{"formula": "Mg2GeSiN4", "sg": "No. 7", "case": "uniaxial [001] strain of -0.75%", "xc": "DFT (PBE)", "longest distance from Ge to its first shell of neighbours [Å]": 1.883, "mean transverse strain [%]": 0.197}
{"formula": "Ge3SO6", "sg": "No. 63", "xc": "rev-vdW-DF2", "longest distance from Ge to its first shell of neighbours [Å]": 2.246}
{"formula": "HfTiGe2", "sg": "Pmma", "case": "+1.2% biaxial strain in the (001) plane", "xc": "DFT (PBEsol)", "longest distance from Ge to its first shell of neighbours [Å]": 3.071, "strain normal to the (001) plane [%]": -1.534}
{"formula": "GeSi2O6", "sg": "No. 5", "case": "+0.5% (001) biaxial strain", "xc": "DFT (PBE)", "longest distance from Ge to its first shell of neighbours [Å]": 1.754, "strain normal to the (001) plane [%]": -0.196}
{"formula": "SnGe3SSe3", "sg": "No. 6", "case": "under 4 GPa pressure", "xc": "rev-vdW-DF2", "longest distance from Ge to its first shell of neighbours [Å]": 2.637, "change in volume [%]": -9.338}
{"formula": "CoNiGeSi", "sg": "No. 47", "case": "under 6 GPa pressure", "xc": "DFT (PBEsol)", "longest distance from Ge to its first shell of neighbours [Å]": 2.439, "change in volume [%]": -2.837}
{"formula": "Si2GeSn", "sg": "No. 25", "case": "-2.4% (001) biaxial strain", "xc": "DFT (PBE)", "longest distance from Ge to its first shell of neighbours [Å]": 2.612, "strain normal to the (001) plane [%]": 1.846}
{"formula": "GeSi2N4", "sg": "No. 9", "case": "-1% (010) biaxial strain", "xc": "DFT (PBE)", "longest distance from Ge to its first shell of neighbours [Å]": 1.866, "strain normal to the (010) plane [%]": 0.595}